Calculated properties

Compound & Space group & System & Method & Calculated band-gap energy [eV] \\
\hline
Cd$_3$STe$_2$(100) surface & Imm2 & thickness t = 11.1 Å & HSE06 & 2.18 \\